## reaction MoO2(acac)2(g) + Al(CH3)3(g) → Mo(s) + Al(acac)(CH3)2(g) + 1/2 CH3C(O)CHCCH2(g) + 7/2 HCHO(g), acac: acetylacetonate
ωB97M-V with measured sublimation enthalpies results
remark: this method missed its lab check
reaction enthalpy at 298 K: 2.30 eV

## the reaction Ru(EtCp)(dmpd)(g) + 29/3 O3(g) → Ru(s) + 14 CO2(g) + 9 H2(g) + H2O(g), dmpd: 2,4-dimethylpentadienyl
ωB97M-V with measured sublimation enthalpies results
remark: this method missed its lab check
reaction enthalpy at 298 K: -77.92 eV